Q: What does r2SCAN + transition-state theory with r2SCAN vibrations give for Nb vacancy in Al3Nb (space group I4/mmm) (D022 structure) (remark: this method missed its lab check on diffusion in compounds; a lower path may exist)?
A: The base-10 logarithm of the point-defect diffusivity (cm²/s) at 300 °C for migration within the basal plane is -40.5.

Task: estimate the r2SCAN + transition-state theory with r2SCAN vibrations result for the surface vacancy on fcc Ir(311) (ideal truncation of the bulk crystal) (remark: this method missed its lab check on pure metals' adatoms).
Answer: decimal logarithm of the defect diffusivity in cm²/s for surface migration across [0-11] at 300 °C -17.5, log10 of the surface mass-transport diffusion coefficient δD across [0-11] in cm³/s at 100 °C -42.5, log10 of the surface mass-transport diffusion coefficient δD across [0-11] in cm³/s at 300 °C -30.6 and log10 of the surface mass-transport diffusion coefficient δD across [0-11] in cm³/s at 400 °C -27.3

Q: What does RPBE + transition-state theory with r2SCAN vibrations give for Os–Si vacancy pair in OsSi (space group Pm-3m) (remark: the same calculation in r2SCAN missed its lab check on diffusion in compounds; a lower path may exist)?
A: The log10 D$_d$ (D$_d$ in cm²/s, diffusivity of the defect itself, T = 300 °C) is -24.0.

Task: estimate the RPBE + transition-state theory with r2SCAN vibrations result for the Si vacancy on Si-terminated CsCl-type RuSi(111) (ideal cut, lowest-energy termination) (remark: the same calculation in r2SCAN missed its lab check on pure metals' adatoms; this ideal face wouldn't be stable in equilibrium).
Answer: log10[D$_{defect}$ (cm²/s)] at T = 300 °C -5.9, log10 of the mass-transfer surface diffusivity δ$_s$·D$_s$ in cm^3/s at 100 °C, stoichiometric composition -35.7, log10 of the mass-transfer surface diffusivity δ$_s$·D$_s$ in cm^3/s at 300 °C, stoichiometric composition -26.3 and log10 of the mass-transfer surface diffusivity δ$_s$·D$_s$ in cm^3/s at 400 °C, stoichiometric composition -23.7

Q: What does RPBE + transition-state theory with r2SCAN vibrations give for the Ni vacancy on Al-terminated CsCl-type NiAl(111) (ideal cut, lowest-energy termination) (remark: the same calculation in r2SCAN missed its lab check on pure metals' adatoms; this ideal face wouldn't be stable in equilibrium)?
A: The log10[D$_{defect}$ (cm²/s)] at T = 300 °C is -15.6, the log10 of the mass-transfer surface diffusivity δ$_s$·D$_s$ in cm^3/s at 100 °C, stoichiometric composition is -44.6, the log10 of the mass-transfer surface diffusivity δ$_s$·D$_s$ in cm^3/s at 300 °C, stoichiometric composition is -31.9 and the log10 of the mass-transfer surface diffusivity δ$_s$·D$_s$ in cm^3/s at 400 °C, stoichiometric composition is -28.3.

Q: What does RPBE + transition-state theory with r2SCAN vibrations give for a vacancy on the Si sublattice in PdSi (space group Pnma) (remark: the same calculation in r2SCAN missed its lab check on diffusion in compounds)?
A: The log10(D$_{defect}$,c / cm² s⁻¹) at 300 °C is -10.1.

Q: What does RPBE + transition-state theory with r2SCAN vibrations give for a single Ru vacancy at the mixed Al/Ru-terminated Ru$_2$Al$_3$(112) surface (Os$_2$Al$_3$ type) (non-reconstructed surface, lowest-γ termination) (remark: the same calculation in r2SCAN missed its lab check on pure metals' adatoms; this ideal face wouldn't be stable in equilibrium; uses lower magnetic states in which it wasn't relaxed)?
A: The log10 D$_{defect}$ (cm²/s) at 300 °C, ∥ [-110] is -19.6.

Task: estimate the RPBE + transition-state theory with r2SCAN vibrations result for the Si vacancy on Pd/Si-terminated Fe2P-type Pd2Si(11-21) (top atoms shifted to the lowest form found in the cut's own cell) (remark: the same calculation in r2SCAN missed its lab check on pure metals' adatoms; the vibrations may not be converged with the k-points; may depend on the cell's size; may not be converged with the cell's size; the crystal distorts easily, so it may depend on the cell; may be far off, as the crystal is nearly unstable).
Answer: decimal logarithm of the defect diffusivity in cm²/s for surface migration across [11-2] at 300 °C -16.1, log10 [δ_sD_s (cm³/s)] across [11-2], 100 °C, stoichiometric compound -40.9, log10 [δ_sD_s (cm³/s)] across [11-2], 300 °C, stoichiometric compound -29.6 and log10 [δ_sD_s (cm³/s)] across [11-2], 400 °C, stoichiometric compound -26.4

Task: estimate the PBEsol + transition-state theory with r2SCAN vibrations result for the Rh adatom on CsCl-structured RhAl(210) with Al termination (non-reconstructed surface, lowest-γ termination) (remark: the same calculation in r2SCAN missed its lab check on pure metals' adatoms; a lower path may exist).
Answer: decimal logarithm of the defect diffusivity in cm²/s for surface migration across [001] at 300 °C -23.6, log10 [δ_sD_s (cm³/s)] across [001], 100 °C, stoichiometric compound -52.2, log10 [δ_sD_s (cm³/s)] across [001], 300 °C, stoichiometric compound -36.8 and log10 [δ_sD_s (cm³/s)] across [001], 400 °C, stoichiometric compound -32.5

Task: estimate the r2SCAN + transition-state theory with r2SCAN vibrations result for the lutetium adatom on the lutetium-terminated (100) face of C15-phase Al$_2$Lu (non-reconstructed surface, lowest-γ termination) (remark: this method missed its lab check on pure metals' adatoms; its lowest form is Lu on Al's site plus Al adatom; uses lower magnetic states in which it wasn't relaxed; this ideal face wouldn't be stable in equilibrium).
Answer: log₁₀ defect diffusivity (cm²/s) at 300 °C along the slower of two perpendicular in-plane axes -14.9, log10 δD (surface mass transport, cm³/s, 100 °C, slower of two perpendicular surface axes, stoichiometric crystal) -35.7, log10 δD (surface mass transport, cm³/s, 300 °C, slower of two perpendicular surface axes, stoichiometric crystal) -26.7 and log10 δD (surface mass transport, cm³/s, 400 °C, slower of two perpendicular surface axes, stoichiometric crystal) -24.2

Task: estimate the PBEsol + transition-state theory with r2SCAN vibrations result for the Ta adatom on the Al-terminated D0_22-Al$_3$Ta(101) surface (non-reconstructed surface, lowest-γ termination) (remark: the same calculation in r2SCAN missed its lab check on pure metals' adatoms; its lowest form is Ta on Al's site plus Al adatom; a lower path may exist; this ideal face wouldn't be stable in equilibrium).
Answer: log10 D$_{defect}$ (cm²/s) at 300 °C, ∥ [010] -16.1, common logarithm of the surface mass-transport product δD (cm³/s) for diffusion along [010] in stoichiometric material at 100 °C -34.8, common logarithm of the surface mass-transport product δD (cm³/s) for diffusion along [010] in stoichiometric material at 300 °C -26.4 and common logarithm of the surface mass-transport product δD (cm³/s) for diffusion along [010] in stoichiometric material at 400 °C -24.1

Task: estimate the PBEsol + transition-state theory with r2SCAN vibrations result for silicon-on-titanium-site plus titanium monovacancy pair in Ti$_5$Si$_3$ (space group P6$_3$/mcm) (remark: the same calculation in r2SCAN missed its lab check on diffusion in compounds; a lower path may exist).
Answer: log10(D$_{defect}$,c / cm² s⁻¹) at 300 °C -17.2

Q: What does r2SCAN + transition-state theory with r2SCAN vibrations give for the Si vacancy on Ni/Si-terminated δ-Ni2Si(001) (non-reconstructed surface, lowest-γ termination) (remark: this method missed its lab check on pure metals' adatoms; its lowest form is Si vacancy plus Ni vacancy plus Ni adatom; a lower path may exist; a lower form of the defect may exist; may not be converged with the cell's size; this ideal face wouldn't be stable in equilibrium)?
A: The decimal logarithm of the defect diffusivity in cm²/s for surface migration across [010] at 300 °C is -12.8.

Q: What does r2SCAN + transition-state theory with r2SCAN vibrations give for the Nb adatom on Nb/Si-terminated C40 NbSi2(11-20) (ideal cut, lowest-energy termination) (remark: this method missed its lab check on pure metals' adatoms; a lower path may exist; uses lower magnetic states in which it wasn't relaxed; this ideal face wouldn't be stable in equilibrium)?
A: The decimal logarithm of the defect diffusivity in cm²/s for surface migration across [001] at 300 °C is -23.6, the log10 [δ_sD_s (cm³/s)] across [001], 100 °C, stoichiometric compound is -59.4, the log10 [δ_sD_s (cm³/s)] across [001], 300 °C, stoichiometric compound is -41.8 and the log10 [δ_sD_s (cm³/s)] across [001], 400 °C, stoichiometric compound is -36.9.

Task: estimate the RPBE + transition-state theory with r2SCAN vibrations result for a single Ta adatom on the Si/Ta-terminated surface of the CuAl$_2$-type Ta$_2$Si(101) slab (non-reconstructed surface, lowest-γ termination) (remark: the same calculation in r2SCAN missed its lab check on pure metals' adatoms; its lowest form is Ta on Si's site plus Si adatom; a lower path may exist; this ideal face wouldn't be stable in equilibrium).
Answer: decimal logarithm of the defect diffusivity in cm²/s for surface migration across [-1-11] at 300 °C -23.0, log10 [δ_sD_s (cm³/s)] across [-1-11], 100 °C, stoichiometric compound -48.3, log10 [δ_sD_s (cm³/s)] across [-1-11], 300 °C, stoichiometric compound -35.2 and log10 [δ_sD_s (cm³/s)] across [-1-11], 400 °C, stoichiometric compound -31.6

Task: estimate the RPBE + transition-state theory with r2SCAN vibrations result for the Al vacancy on fcc Al(331) (ideal cut) (remark: the same calculation in r2SCAN missed its lab check on pure metals' adatoms).
Answer: decimal logarithm of the defect diffusivity in cm²/s for surface migration across [-110] at 300 °C -10.7

Q: What does RPBE + transition-state theory with r2SCAN vibrations give for a vacancy on the Ru sublattice in Ru$_2$Si (space group Pnma) (remark: the same calculation in r2SCAN missed its lab check on diffusion in compounds)?
A: The log10 of the defect diffusion coefficient along the b axis in cm²/s at 300 °C is -13.8.

Q: What does r2SCAN + transition-state theory with r2SCAN vibrations give for silicon-on-cobalt-site plus cobalt monovacancy pair in CoSi$_2$ (space group Fm-3m) (remark: this method missed its lab check on diffusion in compounds; the vibrations may not be converged with the k-points)?
A: The log10 D$_d$ (D$_d$ in cm²/s, diffusivity of the defect itself, T = 300 °C) is -21.9.

Task: estimate the PBEsol + transition-state theory with r2SCAN vibrations result for aluminum-on-zirconium-site plus zirconium monovacancy pair in Al$_3$Zr (space group Pm-3m) (remark: the same calculation in r2SCAN missed its lab check on diffusion in compounds).
Answer: log10 D$_d$ (D$_d$ in cm²/s, diffusivity of the defect itself, T = 300 °C) -29.9

Q: What does RPBE + transition-state theory with r2SCAN vibrations give for the Ni vacancy on Al/Ni-terminated D513 Ni2Al3(11-20) (ideal truncation of the bulk crystal) (remark: the same calculation in r2SCAN missed its lab check on pure metals' adatoms; a lower path may exist; this ideal face wouldn't be stable in equilibrium)?
A: The log10 D$_{defect}$ (cm²/s) at 300 °C, ∥ [001] is -16.3, the common logarithm of the surface mass-transport product δD (cm³/s) for diffusion along [001] in stoichiometric material at 100 °C is -36.2, the common logarithm of the surface mass-transport product δD (cm³/s) for diffusion along [001] in stoichiometric material at 300 °C is -26.7 and the common logarithm of the surface mass-transport product δD (cm³/s) for diffusion along [001] in stoichiometric material at 400 °C is -24.0.

Q: What does PBEsol + transition-state theory with r2SCAN vibrations give for a native Si interstitial in TaSi$_2$ (space group P6$_2$22) (remark: the same calculation in r2SCAN missed its lab check on diffusion in compounds)?
A: The log10(D$_{defect}$,c / cm² s⁻¹) at 300 °C is -5.4.

Task: estimate the PBEsol + transition-state theory with r2SCAN vibrations result for silicon-on-platinum-site plus platinum monovacancy pair in Pt$_2$Si (space group I4/mmm) (remark: the same calculation in r2SCAN missed its lab check on diffusion in compounds; a lower path may exist).
Answer: log10(D$_{defect}$,c / cm² s⁻¹) at 300 °C -13.0

Task: estimate the r2SCAN + transition-state theory with r2SCAN vibrations result for Si on Ti's site paired with one Ti vacancy in TiSi (space group Pnma) (remark: this method missed its lab check on diffusion in compounds; its lowest form is 2 × Ti vacancy plus Si interstitial; a lower path may exist; uses lower magnetic states in which it wasn't relaxed).
Answer: log10 of the defect diffusion coefficient along the b axis in cm²/s at 300 °C -23.8

Q: What does PBEsol + transition-state theory with r2SCAN vibrations give for the Al atom adsorbed on Al–Sc-terminated L12-Al$_3$Sc(211) (non-reconstructed surface, lowest-γ termination) (remark: the same calculation in r2SCAN missed its lab check on pure metals' adatoms)?
A: The log10 D$_{defect}$ (cm²/s) at 300 °C, ∥ [01-1] is -6.5, the common logarithm of the surface mass-transport product δD (cm³/s) for diffusion along [01-1] in stoichiometric material at 100 °C is -21.5, the common logarithm of the surface mass-transport product δD (cm³/s) for diffusion along [01-1] in stoichiometric material at 300 °C is -17.1 and the common logarithm of the surface mass-transport product δD (cm³/s) for diffusion along [01-1] in stoichiometric material at 400 °C is -15.8.

Task: estimate the PBEsol + transition-state theory with r2SCAN vibrations result for the Au adatom on Al-terminated P21/m AuAl(001) (ideal cut, lowest-energy termination, cell with β = 92°) (remark: the same calculation in r2SCAN missed its lab check on pure metals' adatoms; its lowest form is Al vacancy plus Al adatom plus Au adatom; a lower path may exist; this ideal face wouldn't be stable in equilibrium).
Answer: log10 D$_{defect}$ (cm²/s) at 300 °C, ∥ [010] -7.3, common logarithm of the surface mass-transport product δD (cm³/s) for diffusion along [010] in stoichiometric material at 100 °C -21.4, common logarithm of the surface mass-transport product δD (cm³/s) for diffusion along [010] in stoichiometric material at 300 °C -17.5 and common logarithm of the surface mass-transport product δD (cm³/s) for diffusion along [010] in stoichiometric material at 400 °C -16.4

Task: estimate the RPBE + transition-state theory with r2SCAN vibrations result for the copper vacancy at the aluminum/copper-terminated (001) face of CuAl in the C2/m structure (ideally cut from the bulk at the most stable terminating plane, unit-cell β of 125°) (remark: the same calculation in r2SCAN missed its lab check on pure metals' adatoms; a lower path may exist).
Answer: decimal logarithm of the defect diffusivity in cm²/s for surface migration across [0-10] at 300 °C -13.1, log10 [δ_sD_s (cm³/s)] across [0-10], 100 °C, stoichiometric compound -30.6, log10 [δ_sD_s (cm³/s)] across [0-10], 300 °C, stoichiometric compound -22.6 and log10 [δ_sD_s (cm³/s)] across [0-10], 400 °C, stoichiometric compound -20.4

Q: What does RPBE + transition-state theory with r2SCAN vibrations give for the Si vacancy on Si-terminated C49 TiSi2(021) (ideal cut) (remark: the same calculation in r2SCAN missed its lab check on pure metals' adatoms; another, rearranged cut of this plane is lower; this ideal face wouldn't be stable in equilibrium)?
A: The log10 D$_{defect}$ (cm²/s) at 300 °C, ∥ [100] is -11.1, the common logarithm of the surface mass-transport product δD (cm³/s) for diffusion along [100] in stoichiometric material at 100 °C is -29.2, the common logarithm of the surface mass-transport product δD (cm³/s) for diffusion along [100] in stoichiometric material at 300 °C is -22.3 and the common logarithm of the surface mass-transport product δD (cm³/s) for diffusion along [100] in stoichiometric material at 400 °C is -20.4.

Task: estimate the r2SCAN + transition-state theory with r2SCAN vibrations result for a native Si interstitial in ZrSi (space group Cmcm) (remark: this method missed its lab check on diffusion in compounds; a lower path may exist).
Answer: log10 of the defect diffusion coefficient along the b axis in cm²/s at 300 °C -23.4

Q: What does PBEsol + transition-state theory with r2SCAN vibrations give for the Ir vacancy on the Si-terminated (011) surface of MnP-type IrSi (non-reconstructed surface, lowest-γ termination) (remark: the same calculation in r2SCAN missed its lab check on pure metals' adatoms; the perfect crystal would probably distort at 0 K; a lower path may exist; the crystal distorts easily, so it may depend on the cell)?
A: The decimal logarithm of the defect diffusivity in cm²/s for surface migration across [100] at 300 °C is -23.5.

Task: estimate the RPBE + transition-state theory with r2SCAN vibrations result for a single Si vacancy at the mixed Hf/Si-terminated Hf$_2$Si(101) surface (CuAl$_2$ type) (non-reconstructed surface, lowest-γ termination) (remark: the same calculation in r2SCAN missed its lab check on pure metals' adatoms; this ideal face wouldn't be stable in equilibrium).
Answer: log10 D$_{defect}$ (cm²/s) at 300 °C, ∥ [-1-11] -19.4, common logarithm of the surface mass-transport product δD (cm³/s) for diffusion along [-1-11] in stoichiometric material at 100 °C -56.4, common logarithm of the surface mass-transport product δD (cm³/s) for diffusion along [-1-11] in stoichiometric material at 300 °C -39.6 and common logarithm of the surface mass-transport product δD (cm³/s) for diffusion along [-1-11] in stoichiometric material at 400 °C -35.0

Q: What does PBEsol + transition-state theory with r2SCAN vibrations give for Pt vacancy in PtAl (space group P213) (remark: the same calculation in r2SCAN missed its lab check on diffusion in compounds)?
A: The log10 D$_d$ (D$_d$ in cm²/s, diffusivity of the defect itself, T = 300 °C) is -21.8.

Task: estimate the RPBE + transition-state theory with r2SCAN vibrations result for the Y adatom on Al/Y-terminated D019 Al3Y(0001) (ideal cut) (remark: the same calculation in r2SCAN missed its lab check on pure metals' adatoms; this ideal face wouldn't be stable in equilibrium).
Answer: log10[D$_{defect}$ (cm²/s)] at T = 300 °C -15.7, log10 of the mass-transfer surface diffusivity δ$_s$·D$_s$ in cm^3/s at 100 °C, stoichiometric composition -37.1, log10 of the mass-transfer surface diffusivity δ$_s$·D$_s$ in cm^3/s at 300 °C, stoichiometric composition -27.1 and log10 of the mass-transfer surface diffusivity δ$_s$·D$_s$ in cm^3/s at 400 °C, stoichiometric composition -24.3